First-principles data

compound, symmetry, functional, wavelength at the reflectance minimum [nm], minimum reflectance of the dip [%]
DyNiP, P63/mmc, r2SCAN, 410, 27